1. TiCuAl2 (R3m): EAM (force field) shear modulus (Hill average) 31.10 GPa, Young's modulus (Hill average) 82.94 GPa, elastic constant C11 137.4 GPa, elastic constant C12 68.15 GPa, elastic constant C13 50.67 GPa, elastic constant C33 134.5 GPa
2. Li4MnF7 (F-43m): DFT-PBE density 2.434 g/cm³, mean distance to the nearest neighbour 1.857 Å, lattice constant a 8.380 Å, mean distance from the Mn site to its 6 nearest neighbours 1.976 Å
3. YNbO4 (P21), -3% biaxial strain in the (001) plane: DFT-PBEsol mean electron mass 1.55 m_e
4. Hg3Zn3S5Se (P3m1), -2% biaxial strain in the (0001) plane: DFT-PBEsol volume 22.1 Å³/atom
5. MoOSe (P4/nmm): DFT-PBEsol density 7.095 g/cm³, mean distance to the nearest neighbour 2.281 Å, lattice constant a 3.277 Å, lattice constant c 8.320 Å, mean distance from the Mo site to its 4 nearest neighbours 2.078 Å
6. wurtzite Si0.5Ge0.5: GFN1-xTB (tight binding) volume 23.2 Å³/atom
7. NbSi5C6 (P3m1), +0.8% (0001) biaxial strain: DFT (r2SCAN) volume 11.1 Å³/atom
8. ordered WSe0.25S1.75 (R3m), -0.5% (0001) biaxial strain: PBE+D3(BJ) lowest optical phonon at the zone centre (negative if imaginary) 127.5 cm⁻¹, mean electronic relative permittivity 11.91
9. Hf4CoP (P4/mcc): DFT-PBE energy of formation -0.63 eV/atom
10. RbLaTiO4 (I4mm), -2.4% (100) biaxial strain: DFT-PBEsol energy relative to the unstrained cell 8.790 meV/atom, mean in-plane stress, positive in tension -3.503 GPa
11. La2ScGaO6 (Fm-3m), at 15 GPa: DFT-PBEsol calculated smallest direct gap 3.246 eV
12. CuZnSe2 (R3m): PBE+SOC (remark: doubtful: it includes the strain energy of another functional's geometry) energy of formation -0.27 eV/atom